Relaxed structures from a DFT study of interstitial Li at the C core of the basal 90° Shockley partial in SiC (P63mc)

They can include metastable forms and reference structures, such as a clean host or a free molecule. Learned potentials proposed many of the starting structures, and made any amorphous part.

The defect in the dipole's cell (C448LiSi448, charge +3), relaxed in r2SCAN:
897
Lattice="19.5527 -20.1928 -1.5565 17.7566 20.1928 1.5522 0 0 12.3107" pbc="T T T"
Si 8.971 -2.4 -0.177
C 8.889 -5.503 -0.064
C 17.571 -17.965 -0.011
Si 19.367 -17.339 -0.006
C 19.451 -15.449 -0.009
Si 15.94 -14.79 -0.01
Si 21.24 -14.822 -0.009
C 15.969 -12.903 -0.011
C 21.281 -12.921 -0.012
Si 14.206 -12.27 -0.011
Si 19.511 -12.286 -0.011
Si 24.85 -12.311 -0.018
C 14.204 -10.4 -0.012
C 19.52 -10.395 -0.011
C 24.864 -10.4 -0.013
Si 12.429 -9.788 -0.014
Si 17.742 -9.765 -0.011
Si 23.082 -9.758 -0.011
Si 28.432 -9.765 -0.015
C 12.412 -7.915 -0.02
C 17.721 -7.872 -0.01
C 23.075 -7.846 -0.009
C 28.441 -7.835 -0.009
Si 8.882 -7.353 -0.036
Si 14.172 -7.282 -0.013
Si 19.49 -7.243 -0.009
Si 24.856 -7.206 -0.008
Si 30.233 -7.213 -0.016
C 14.131 -5.404 -0.01
C 19.438 -5.351 -0.007
C 24.83 -5.289 -0.003
C 30.258 -5.292 -0.02
Si 10.645 -4.89 -0.019
Si 5.403 -4.818 -0.019
Si 15.876 -4.75 -0.007
Si 21.202 -4.711 -0.008
Si 32.079 -4.697 -0.011
Si 26.618 -4.632 0.027
C 10.653 -3.056 -0.01
C 5.481 -2.931 -0.015
C 15.777 -2.856 0
C 21.091 -2.812 -0.01
C 32.157 -2.787 -0.015
Si 13.992 -2.256 0.003
Si 3.78 -2.242 0.014
Si 19.27 -2.201 -0.005
Si 24.654 -2.132 0.011
Si 30.373 -2.123 -0.027
C 13.787 -0.365 0.025
C 19.066 -0.314 -0.001
C 35.994 -0.304 -0.002
C 26.568 -2.689 0.082
C 4.039 -0.347 0.076
Si 5.905 0.241 0.138
Si 11.994 0.231 0.071
Si 27.197 0.551 0.336
Si 9.407 0.204 1.212
C 8.066 -3.031 1.363
Si 25.059 0.54 1.432
C 8.97 2.094 1.415
C 20.225 -17.98 1.535
Si 22.035 -17.36 1.539
C 22.116 -15.466 1.531
C 16.802 -15.431 1.528
Si 23.916 -14.85 1.524
Si 18.583 -14.805 1.529
C 13.324 -12.882 1.528
C 18.621 -12.911 1.528
C 23.951 -12.94 1.523
Si 16.856 -12.278 1.527
Si 22.176 -12.295 1.527
C 11.549 -10.408 1.526
C 16.859 -10.397 1.527
C 22.19 -10.395 1.528
C 27.538 -10.411 1.523
Si 9.772 -9.805 1.523
Si 15.084 -9.774 1.527
Si 20.407 -9.763 1.529
Si 25.758 -9.759 1.526
C 9.764 -7.941 1.51
C 15.063 -7.892 1.525
C 20.391 -7.862 1.53
C 25.761 -7.835 1.53
Si 11.529 -7.325 1.525
Si 16.825 -7.257 1.529
Si 22.166 -7.23 1.53
Si 27.547 -7.197 1.534
C 6.253 -5.457 1.516
C 11.509 -5.463 1.528
C 16.774 -5.37 1.531
C 22.12 -5.332 1.532
C 27.555 -5.273 1.544
Si 8.026 -4.882 1.457
Si 13.243 -4.788 1.529
Si 18.528 -4.728 1.532
Si 23.892 -4.684 1.533
Si 29.381 -4.668 1.533
C 2.88 -2.872 1.544
C 13.169 -2.895 1.54
C 18.418 -2.833 1.535
C 23.783 -2.784 1.534
C 29.449 -2.763 1.533
Si 6.365 -2.364 1.528
Si 11.398 -2.314 1.526
Si 16.614 -2.218 1.541
Si 21.942 -2.181 1.532
Si 33.11 -2.181 1.53
C 21.707 -0.295 1.529
C 33.34 -0.284 1.511
Si 19.899 0.33 1.539
Si 35.157 0.34 1.532
Si 29.93 0.408 1.513
C 19.731 2.221 1.541
Si 5.175 2.798 1.549
Si 10.755 2.762 1.526
Si 16.162 2.824 1.547
Si 21.469 2.872 1.54
Si 31.861 2.903 1.543
C 5.245 4.696 1.537
C 10.689 4.661 1.533
C 16.072 4.713 1.543
C 21.399 4.751 1.544
C 31.919 4.782 1.543
Si 7.052 5.309 1.512
Si 12.473 5.319 1.542
Si 17.841 5.358 1.543
Si 23.146 5.41 1.549
Si 28.427 5.466 1.547
C 7.076 7.228 1.528
C 12.444 7.227 1.541
C 17.8 7.251 1.543
C 23.12 7.284 1.546
C 28.426 7.324 1.542
Si 10.655 7.855 1.54
Si 16.014 7.872 1.544
Si 21.341 7.891 1.544
Si 26.651 7.921 1.546
C 10.657 9.771 1.542
C 16.007 9.765 1.544
C 21.328 9.766 1.542
C 26.643 9.779 1.537
Si 14.229 10.402 1.545
Si 19.557 10.397 1.544
Si 24.866 10.385 1.539
C 14.249 12.309 1.547
C 19.569 12.287 1.545
C 24.865 12.252 1.535
Si 16.039 12.928 1.547
Si 21.344 12.897 1.542
C 16.091 14.824 1.55
C 21.384 14.78 1.544
Si 27.655 -2.114 1.594
C 11.157 -0.42 1.59
C 1.333 -0.318 1.554
C 16.4 -0.331 1.558
Si 3.14 0.303 1.573
Si 14.578 0.285 1.583
C 3.347 2.193 1.554
C 14.391 2.178 1.552
C 30.083 2.291 1.555
C 24.92 2.38 1.552
Si 26.665 3.003 1.594
C 26.666 4.848 1.57
Si 17.888 15.448 1.55
C 17.996 17.347 1.557
Si 16.248 17.991 1.554
C 28.153 -0.246 1.698
C 6.736 -0.526 1.758
C 8.268 -0.53 2.467
Si 8.805 -2.363 2.904
Si 8.882 -7.342 3.044
C 8.877 -5.481 3.019
Si 10.617 -4.834 3.048
Si 24.684 -2.133 3.044
C 30.778 -0.253 3.021
C 24.413 -0.244 3.005
Si 7.937 2.721 2.976
C 7.953 4.641 3.028
C 17.568 -17.964 3.067
Si 19.364 -17.338 3.071
C 19.448 -15.448 3.068
Si 15.949 -14.778 3.068
Si 21.238 -14.821 3.067
C 15.975 -12.897 3.068
C 21.28 -12.92 3.066
Si 14.209 -12.272 3.068
Si 19.509 -12.286 3.067
Si 24.852 -12.313 3.059
C 14.206 -10.403 3.066
C 19.519 -10.396 3.067
C 24.866 -10.402 3.064
Si 12.432 -9.792 3.064
Si 17.741 -9.766 3.067
Si 23.083 -9.759 3.066
Si 28.432 -9.765 3.064
C 12.418 -7.925 3.059
C 17.72 -7.873 3.068
C 23.076 -7.847 3.068
C 28.44 -7.834 3.073
Si 14.174 -7.284 3.062
Si 19.489 -7.243 3.069
Si 24.857 -7.207 3.068
Si 30.233 -7.214 3.075
C 14.134 -5.406 3.063
C 19.437 -5.352 3.071
C 24.832 -5.292 3.069
C 30.259 -5.292 3.084
Si 5.404 -4.821 3.065
Si 15.876 -4.748 3.07
Si 21.2 -4.712 3.07
Si 32.084 -4.703 3.075
Si 26.62 -4.634 3.073
C 5.489 -2.942 3.074
C 10.573 -2.936 3.055
C 15.774 -2.853 3.077
C 21.087 -2.816 3.071
C 32.172 -2.8 3.08
C 26.573 -2.693 3.071
Si 3.777 -2.25 3.082
Si 13.984 -2.25 3.083
Si 19.268 -2.202 3.074
Si 30.4 -2.13 3.072
C 3.964 -0.351 3.113
C 13.705 -0.366 3.138
C 19.061 -0.316 3.074
C 35.99 -0.303 3.079
Si 5.756 0.238 3.148
Si 0.498 0.323 3.097
Si 17.255 0.312 3.086
Si 22.548 0.364 3.052
Si 32.555 0.373 3.06
C 6.065 2.129 3.07
C 11.667 2.119 3.087
C 17.078 2.204 3.082
C 22.359 2.248 3.08
C 32.702 2.258 3.079
C 27.526 2.374 3.141
Si 13.46 2.785 3.09
Si 18.83 2.846 3.079
Si 24.069 2.938 3.102
Si 34.485 2.877 3.079
Si 29.28 3.005 3.088
C 13.38 4.681 3.081
C 18.745 4.731 3.081
C 24.033 4.802 3.098
C 29.299 4.849 3.082
Si 9.758 5.282 3.067
Si 15.161 5.338 3.083
Si 20.501 5.378 3.082
Si 31.071 5.442 3.082
Si 25.782 5.452 3.104
C 9.757 7.208 3.076
C 15.123 7.239 3.082
C 20.465 7.263 3.082
C 25.771 7.313 3.089
Si 7.976 7.861 3.071
Si 13.335 7.861 3.082
Si 18.684 7.881 3.082
Si 23.993 7.908 3.084
Si 29.311 7.924 3.082
C 13.332 9.767 3.084
C 18.672 9.766 3.082
C 23.983 9.771 3.079
Si 11.553 10.416 3.082
Si 16.898 10.4 3.083
Si 22.21 10.392 3.081
C 11.567 12.341 3.085
C 16.916 12.298 3.085
C 22.215 12.271 3.08
Si 13.365 12.947 3.085
Si 18.697 12.917 3.085
Si 23.988 12.867 3.074
C 18.749 14.808 3.088
C 13.407 14.851 3.087
Si 20.534 15.425 3.086
Si 15.219 15.464 3.088
C 15.319 17.366 3.091
Si 18.903 17.977 3.097
Si 11.83 0.219 3.183
Si 27.851 0.573 3.413
Si 8.328 0.211 4.277
C 8.05 -3.014 4.49
Si 29.992 0.544 4.503
C 8.795 2.077 4.506
C 20.222 -17.978 4.609
Si 22.031 -17.357 4.611
C 22.115 -15.464 4.605
C 16.801 -15.433 4.607
Si 18.583 -14.806 4.608
Si 23.914 -14.848 4.597
C 13.322 -12.887 4.607
C 18.621 -12.912 4.607
C 23.951 -12.939 4.598
Si 16.856 -12.278 4.607
Si 22.176 -12.295 4.603
C 11.549 -10.408 4.603
C 16.859 -10.397 4.607
C 22.19 -10.395 4.605
C 27.537 -10.412 4.6
Si 9.773 -9.806 4.598
Si 15.084 -9.773 4.605
Si 20.408 -9.762 4.606
Si 25.758 -9.758 4.603
C 9.765 -7.944 4.583
C 15.062 -7.89 4.604
C 20.393 -7.86 4.607
C 25.759 -7.833 4.608
Si 11.528 -7.323 4.588
Si 16.824 -7.257 4.606
Si 22.169 -7.227 4.607
Si 27.542 -7.189 4.612
C 6.253 -5.463 4.597
C 11.508 -5.458 4.581
C 16.773 -5.371 4.609
C 22.127 -5.326 4.609
C 27.533 -5.249 4.623
Si 8.016 -4.875 4.553
Si 13.25 -4.801 4.602
Si 18.528 -4.728 4.61
Si 23.903 -4.677 4.607
Si 29.337 -4.62 4.609
C 2.885 -2.865 4.623
C 13.186 -2.919 4.611
C 18.416 -2.834 4.613
C 23.816 -2.768 4.601
C 29.333 -2.637 4.606
Si 11.421 -2.371 4.622
Si 6.37 -2.303 4.608
Si 16.616 -2.219 4.616
Si 21.955 -2.18 4.605
Si 33.121 -2.181 4.611
C 1.349 -0.318 4.644
C 16.414 -0.332 4.623
C 21.713 -0.295 4.587
C 33.345 -0.285 4.607
Si 14.604 0.287 4.637
Si 19.898 0.331 4.606
Si 35.155 0.341 4.618
Si 25.115 0.398 4.59
C 3.362 2.188 4.637
C 14.406 2.18 4.621
C 19.727 2.22 4.618
C 24.961 2.287 4.629
C 30.132 2.385 4.622
Si 10.685 2.688 4.591
Si 5.197 2.784 4.629
Si 16.169 2.827 4.62
Si 21.464 2.871 4.617
Si 31.893 2.943 4.62
C 10.655 4.619 4.61
C 5.253 4.686 4.617
C 16.076 4.714 4.62
C 21.397 4.752 4.621
C 26.664 4.836 4.645
C 31.936 4.808 4.62
Si 7.06 5.294 4.589
Si 12.455 5.298 4.616
Si 17.843 5.359 4.62
Si 23.14 5.421 4.626
Si 28.426 5.455 4.63
C 7.079 7.219 4.606
C 12.436 7.216 4.618
C 17.801 7.252 4.621
C 23.117 7.291 4.623
C 28.426 7.318 4.622
Si 10.653 7.855 4.614
Si 16.015 7.872 4.62
Si 21.339 7.893 4.622
Si 26.652 7.92 4.625
C 10.657 9.771 4.619
C 16.007 9.766 4.621
C 21.327 9.768 4.62
C 26.643 9.776 4.615
Si 14.23 10.404 4.621
Si 19.556 10.397 4.621
Si 24.867 10.386 4.617
C 14.249 12.311 4.623
C 19.569 12.287 4.623
C 24.866 12.255 4.612
Si 16.039 12.929 4.624
Si 21.344 12.897 4.621
C 16.091 14.825 4.626
C 21.384 14.779 4.622
Si 17.888 15.449 4.627
C 17.996 17.349 4.634
Si 16.247 17.992 4.632
Si 27.39 -2.085 4.662
C 6.591 -0.405 4.689
Si 3.172 0.298 4.669
Si 26.665 2.984 4.668
C 11.033 -0.539 4.83
C 26.898 -0.238 4.764
C 9.489 -0.576 5.471
Si 8.971 -2.412 5.959
C 17.571 -17.965 6.144
Si 19.367 -17.339 6.148
C 19.451 -15.449 6.147
Si 15.94 -14.79 6.145
Si 21.24 -14.822 6.145
C 15.969 -12.903 6.145
C 21.281 -12.921 6.144
Si 14.206 -12.27 6.144
Si 19.511 -12.286 6.145
Si 24.849 -12.311 6.137
C 14.204 -10.4 6.143
C 19.52 -10.396 6.145
C 24.864 -10.4 6.142
Si 12.429 -9.788 6.141
Si 17.742 -9.765 6.145
Si 23.082 -9.758 6.144
Si 28.432 -9.766 6.14
C 12.412 -7.915 6.136
C 17.721 -7.873 6.145
C 23.075 -7.846 6.146
C 28.441 -7.835 6.146
Si 8.882 -7.353 6.12
Si 14.172 -7.283 6.143
Si 19.49 -7.243 6.146
Si 24.856 -7.206 6.147
Si 30.233 -7.213 6.139
C 8.888 -5.503 6.091
C 14.131 -5.405 6.146
C 19.438 -5.351 6.148
C 30.258 -5.292 6.135
Si 10.645 -4.892 6.135
Si 5.405 -4.814 6.134
Si 15.877 -4.75 6.148
Si 21.202 -4.711 6.147
Si 32.079 -4.697 6.145
C 10.655 -3.059 6.143
C 5.487 -2.924 6.138
C 21.091 -2.812 6.145
C 32.157 -2.787 6.14
Si 19.27 -2.201 6.15
Si 30.373 -2.124 6.128
C 24.273 -0.261 6.108
C 30.64 -0.225 6.085
Si 22.499 0.361 6.136
Si 32.505 0.376 6.13
C 11.701 2.123 6.13
Si 7.947 2.723 6.089
Si 13.479 2.799 6.147
C 7.958 4.641 6.129
Si 9.757 5.29 6.139
Si 7.976 7.863 6.147
C 24.83 -5.29 6.152
Si 26.618 -4.632 6.183
C 15.778 -2.857 6.156
C 26.568 -2.689 6.237
Si 13.994 -2.258 6.156
Si 3.784 -2.24 6.167
Si 24.654 -2.132 6.167
C 13.792 -0.367 6.181
C 4.048 -0.346 6.229
C 19.066 -0.314 6.153
C 35.994 -0.304 6.153
Si 12.002 0.23 6.218
Si 0.491 0.325 6.17
Si 17.25 0.312 6.164
C 6.096 2.14 6.188
C 17.073 2.203 6.163
C 22.353 2.248 6.154
C 32.694 2.257 6.156
C 27.516 2.357 6.218
Si 18.829 2.844 6.159
Si 24.067 2.94 6.151
Si 34.482 2.874 6.159
Si 29.271 2.962 6.176
C 13.386 4.689 6.155
C 18.744 4.729 6.16
C 24.032 4.802 6.159
C 29.293 4.823 6.167
Si 15.165 5.342 6.156
Si 20.501 5.377 6.16
Si 31.065 5.433 6.16
Si 25.782 5.45 6.177
C 9.758 7.211 6.152
C 15.125 7.241 6.158
C 20.464 7.263 6.161
C 25.77 7.312 6.165
Si 13.336 7.861 6.155
Si 18.683 7.88 6.16
Si 23.993 7.907 6.162
Si 29.311 7.925 6.159
C 13.333 9.765 6.158
C 18.672 9.766 6.16
C 23.983 9.771 6.157
Si 11.555 10.411 6.159
Si 16.898 10.399 6.161
Si 22.21 10.391 6.159
C 11.573 12.33 6.163
C 16.916 12.298 6.163
C 22.215 12.27 6.158
Si 13.368 12.944 6.164
Si 18.698 12.918 6.162
Si 23.988 12.864 6.153
C 13.413 14.847 6.167
C 18.749 14.81 6.165
Si 20.535 15.429 6.164
Si 15.222 15.463 6.167
C 15.326 17.364 6.171
Si 18.906 17.978 6.177
Si 5.923 0.244 6.275
Si 27.196 0.551 6.492
Si 9.382 0.146 7.257
C 8.071 -3.024 7.517
Si 8.027 -4.879 7.612
Si 25.06 0.539 7.587
C 8.982 2.081 7.565
Si 10.777 2.79 7.628
C 20.225 -17.98 7.69
Si 22.034 -17.36 7.693
C 22.116 -15.466 7.686
C 16.803 -15.431 7.684
Si 18.583 -14.805 7.684
Si 23.915 -14.849 7.679
C 13.324 -12.882 7.683
C 18.621 -12.912 7.683
C 23.951 -12.94 7.678
Si 16.856 -12.278 7.683
Si 22.176 -12.295 7.682
C 11.549 -10.408 7.681
C 16.859 -10.397 7.682
C 22.19 -10.395 7.683
C 27.539 -10.412 7.678
Si 9.772 -9.804 7.678
Si 15.084 -9.774 7.682
Si 20.407 -9.763 7.684
Si 25.758 -9.759 7.681
C 9.764 -7.941 7.666
C 15.063 -7.892 7.681
C 20.391 -7.862 7.685
C 25.761 -7.835 7.685
Si 11.53 -7.326 7.681
Si 16.825 -7.257 7.684
Si 22.166 -7.23 7.685
Si 27.547 -7.197 7.689
C 6.255 -5.455 7.671
C 11.509 -5.463 7.684
C 16.775 -5.371 7.686
C 22.12 -5.332 7.687
C 27.555 -5.273 7.7
Si 13.243 -4.79 7.683
Si 18.529 -4.729 7.687
Si 23.892 -4.684 7.688
Si 29.381 -4.668 7.688
C 2.882 -2.871 7.697
C 13.17 -2.895 7.695
C 18.419 -2.833 7.69
C 23.783 -2.784 7.689
C 29.449 -2.763 7.688
Si 6.37 -2.358 7.682
Si 11.397 -2.319 7.678
Si 16.617 -2.22 7.695
Si 21.942 -2.181 7.687
Si 33.109 -2.181 7.685
Si 27.655 -2.114 7.75
C 11.152 -0.412 7.744
C 1.334 -0.317 7.707
C 16.406 -0.332 7.712
C 21.707 -0.295 7.685
C 33.34 -0.284 7.666
Si 3.141 0.303 7.722
Si 14.591 0.285 7.727
Si 19.899 0.33 7.694
Si 35.156 0.34 7.687
Si 29.93 0.408 7.669
C 3.345 2.194 7.707
C 14.386 2.176 7.705
C 19.731 2.22 7.697
C 30.083 2.291 7.71
C 24.92 2.38 7.707
Si 5.169 2.8 7.697
Si 16.161 2.825 7.701
Si 21.469 2.872 7.696
Si 31.861 2.903 7.699
Si 26.665 3.003 7.749
C 5.245 4.697 7.692
C 10.691 4.669 7.683
C 16.071 4.712 7.698
C 21.399 4.751 7.7
C 26.666 4.848 7.725
C 31.919 4.782 7.699
Si 7.05 5.312 7.662
Si 12.477 5.324 7.693
Si 17.841 5.358 7.698
Si 23.146 5.41 7.705
Si 28.427 5.466 7.702
C 7.076 7.229 7.683
C 12.445 7.228 7.697
C 17.799 7.251 7.699
C 23.12 7.284 7.701
C 28.426 7.324 7.698
Si 10.655 7.854 7.693
Si 16.014 7.871 7.698
Si 21.341 7.891 7.699
Si 26.651 7.921 7.702
C 10.657 9.77 7.698
C 16.006 9.765 7.7
C 21.328 9.766 7.698
C 26.643 9.779 7.693
Si 14.23 10.402 7.699
Si 19.557 10.397 7.699
Si 24.866 10.385 7.695
C 14.249 12.309 7.702
C 19.57 12.288 7.7
C 24.865 12.252 7.69
Si 16.039 12.928 7.702
Si 21.345 12.899 7.698
C 16.091 14.824 7.705
C 21.386 14.782 7.699
Si 17.888 15.448 7.705
C 17.996 17.347 7.712
Si 16.248 17.991 7.709
C 6.745 -0.517 7.917
C 28.153 -0.246 7.854
C 8.289 -0.518 8.632
Si 8.808 -2.363 9.063
Si 7.89 2.744 9.138
C 17.568 -17.964 9.223
Si 19.364 -17.338 9.226
C 19.448 -15.448 9.224
Si 15.95 -14.778 9.224
Si 21.238 -14.821 9.223
C 15.975 -12.897 9.223
C 21.28 -12.921 9.221
Si 14.209 -12.272 9.223
Si 19.509 -12.286 9.223
Si 24.851 -12.312 9.215
C 14.206 -10.403 9.222
C 19.519 -10.396 9.223
C 24.865 -10.401 9.22
Si 12.432 -9.792 9.219
Si 17.741 -9.766 9.223
Si 23.082 -9.759 9.222
Si 28.432 -9.765 9.22
C 12.418 -7.925 9.214
C 17.72 -7.874 9.223
C 23.076 -7.847 9.224
C 28.44 -7.835 9.229
Si 8.881 -7.34 9.2
Si 14.174 -7.284 9.218
Si 19.489 -7.244 9.224
Si 24.857 -7.207 9.224
Si 30.233 -7.214 9.231
C 8.877 -5.477 9.175
C 14.134 -5.405 9.219
C 19.437 -5.352 9.226
C 24.832 -5.292 9.224
C 30.259 -5.292 9.239
Si 5.404 -4.822 9.219
Si 10.618 -4.835 9.204
Si 15.878 -4.751 9.225
Si 21.201 -4.712 9.226
Si 32.084 -4.703 9.23
Si 26.62 -4.634 9.228
C 5.489 -2.941 9.226
C 10.574 -2.936 9.21
C 15.778 -2.856 9.232
C 21.088 -2.816 9.227
C 32.172 -2.8 9.235
C 26.573 -2.693 9.227
Si 3.776 -2.251 9.236
Si 13.992 -2.264 9.239
Si 19.269 -2.202 9.23
Si 24.684 -2.133 9.2
Si 30.4 -2.13 9.227
C 19.062 -0.316 9.23
C 30.778 -0.253 9.176
C 35.991 -0.303 9.233
C 24.413 -0.244 9.16
Si 17.257 0.312 9.242
Si 22.548 0.364 9.207
Si 32.555 0.373 9.216
Li 9.819 1.181 9.214
C 6.051 2.131 9.226
C 11.657 2.113 9.247
C 17.076 2.204 9.238
C 22.359 2.248 9.236
C 32.702 2.258 9.234
Si 13.464 2.787 9.245
Si 18.83 2.846 9.234
Si 34.485 2.877 9.234
Si 29.28 3.005 9.243
C 7.95 4.646 9.184
C 13.377 4.68 9.236
C 18.744 4.731 9.236
C 29.299 4.849 9.237
Si 9.758 5.283 9.22
Si 15.162 5.337 9.238
Si 20.501 5.378 9.238
Si 31.071 5.442 9.237
C 9.757 7.206 9.231
C 15.123 7.239 9.238
C 20.464 7.263 9.238
C 25.771 7.313 9.244
Si 7.976 7.862 9.226
Si 13.336 7.864 9.237
Si 18.683 7.881 9.237
Si 23.993 7.908 9.24
Si 29.311 7.925 9.237
C 13.332 9.768 9.239
C 18.672 9.766 9.237
C 23.983 9.772 9.235
Si 11.553 10.416 9.237
Si 16.898 10.4 9.238
Si 22.21 10.392 9.236
C 11.567 12.341 9.241
C 16.917 12.298 9.24
C 22.215 12.272 9.236
Si 13.365 12.947 9.24
Si 18.698 12.917 9.24
Si 23.989 12.868 9.228
C 18.749 14.808 9.243
C 13.407 14.851 9.242
Si 20.535 15.426 9.24
Si 15.219 15.464 9.244
C 15.319 17.366 9.246
C 3.96 -0.35 9.265
C 13.735 -0.376 9.291
Si 5.746 0.239 9.296
Si 11.911 0.181 9.332
Si 0.498 0.322 9.251
C 27.526 2.374 9.297
Si 24.069 2.938 9.257
C 24.033 4.802 9.253
Si 25.782 5.452 9.259
Si 18.904 17.978 9.251
Si 27.851 0.573 9.569
Si 8.258 0.167 10.526
C 9.765 -7.943 10.738
Si 11.528 -7.323 10.744
C 11.508 -5.457 10.737
Si 8.018 -4.871 10.711
C 8.052 -3.004 10.652
C 21.713 -0.295 10.743
Si 25.116 0.398 10.746
Si 29.992 0.545 10.659
C 8.778 2.074 10.663
Si 7.056 5.299 10.75
C 20.222 -17.979 10.765
Si 22.031 -17.357 10.77
C 22.114 -15.465 10.761
C 16.801 -15.433 10.763
Si 18.583 -14.806 10.764
Si 23.914 -14.848 10.755
C 13.322 -12.887 10.762
C 18.621 -12.912 10.762
C 23.951 -12.939 10.754
Si 16.856 -12.278 10.763
Si 22.175 -12.295 10.759
C 11.549 -10.408 10.758
C 16.859 -10.396 10.762
C 22.19 -10.395 10.761
C 27.537 -10.412 10.756
Si 9.773 -9.805 10.753
Si 15.084 -9.773 10.76
Si 20.408 -9.762 10.761
Si 25.758 -9.758 10.759
C 15.062 -7.889 10.759
C 20.393 -7.86 10.762
C 25.759 -7.833 10.763
Si 16.825 -7.257 10.762
Si 22.169 -7.227 10.763
Si 27.542 -7.189 10.768
C 6.254 -5.461 10.752
C 16.774 -5.371 10.765
C 22.127 -5.326 10.764
C 27.533 -5.249 10.778
Si 13.249 -4.8 10.758
Si 18.528 -4.729 10.765
Si 23.903 -4.677 10.763
Si 29.337 -4.62 10.765
C 2.884 -2.865 10.778
C 13.182 -2.915 10.767
C 18.417 -2.834 10.768
C 23.816 -2.768 10.756
C 29.333 -2.637 10.761
Si 11.413 -2.369 10.78
Si 6.36 -2.32 10.767
Si 16.617 -2.22 10.773
Si 21.955 -2.18 10.76
Si 33.121 -2.181 10.766
Si 27.39 -2.085 10.818
C 1.348 -0.318 10.799
C 16.417 -0.332 10.78
C 33.345 -0.285 10.762
Si 3.168 0.298 10.825
Si 14.613 0.287 10.803
Si 19.898 0.331 10.762
Si 35.155 0.34 10.773
C 3.359 2.188 10.793
C 14.401 2.179 10.778
C 19.727 2.22 10.773
C 24.961 2.287 10.784
C 30.132 2.385 10.777
Si 10.726 2.736 10.804
Si 5.188 2.785 10.791
Si 16.169 2.827 10.776
Si 21.464 2.871 10.773
Si 31.893 2.943 10.775
Si 26.665 2.984 10.823
C 10.659 4.635 10.771
C 5.251 4.687 10.774
C 16.075 4.714 10.775
C 21.397 4.752 10.776
C 26.664 4.836 10.8
C 31.936 4.808 10.775
Si 12.464 5.307 10.775
Si 17.843 5.359 10.775
Si 23.14 5.421 10.781
Si 28.426 5.455 10.785
C 7.078 7.221 10.761
C 12.438 7.219 10.774
C 17.801 7.252 10.776
C 23.116 7.291 10.779
C 28.426 7.318 10.778
Si 10.653 7.855 10.771
Si 16.015 7.872 10.776
Si 21.339 7.893 10.777
Si 26.651 7.92 10.78
C 10.657 9.771 10.774
C 16.007 9.766 10.776
C 21.327 9.768 10.775
C 26.643 9.777 10.77
Si 14.23 10.404 10.777
Si 19.556 10.397 10.777
Si 24.867 10.387 10.772
C 14.249 12.312 10.779
C 19.569 12.287 10.778
C 24.866 12.257 10.767
Si 16.039 12.929 10.779
Si 21.344 12.897 10.776
C 16.091 14.826 10.781
C 21.384 14.779 10.777
Si 17.888 15.449 10.782
C 17.996 17.35 10.789
Si 16.247 17.992 10.787
C 6.545 -0.42 10.851
C 26.898 -0.238 10.919
C 11.023 -0.528 10.984
C 9.471 -0.562 11.686
C 30.64 -0.225 12.24
C 24.274 -0.261 12.264
Si 0.491 0.324 12.326
Si 17.249 0.312 12.323
Si 22.499 0.361 12.292
Si 32.505 0.376 12.285
C 6.093 2.137 12.341
C 11.702 2.127 12.312
C 17.073 2.203 12.318
C 22.353 2.248 12.309
C 32.694 2.257 12.312
Si 7.945 2.726 12.26
Si 13.481 2.8 12.315
Si 18.829 2.844 12.315
Si 24.067 2.94 12.306
Si 34.482 2.874 12.315
Si 29.271 2.962 12.331
C 7.957 4.643 12.282
C 13.387 4.69 12.312
C 18.744 4.729 12.315
C 24.032 4.802 12.314
C 29.293 4.824 12.323
Si 9.756 5.291 12.309
Si 15.166 5.342 12.314
Si 20.501 5.377 12.316
Si 31.065 5.433 12.316
Si 25.782 5.45 12.332
C 9.758 7.212 12.309
C 15.126 7.241 12.314
C 20.464 7.263 12.316
C 25.77 7.312 12.321
Si 7.975 7.863 12.304
Si 13.337 7.862 12.313
Si 18.683 7.88 12.316
Si 23.993 7.908 12.317
Si 29.311 7.926 12.314
C 13.334 9.766 12.314
C 18.672 9.766 12.316
C 23.983 9.771 12.312
Si 11.555 10.411 12.315
Si 16.898 10.399 12.316
Si 22.21 10.392 12.314
C 11.573 12.33 12.318
C 16.916 12.298 12.318
C 22.215 12.271 12.313
Si 13.368 12.945 12.319
Si 18.698 12.918 12.317
Si 23.989 12.865 12.308
C 13.413 14.847 12.323
C 18.749 14.81 12.32
Si 20.535 15.428 12.319
Si 15.222 15.463 12.322
C 15.326 17.364 12.326
Si 18.905 17.978 12.332
C 27.516 2.357 12.373
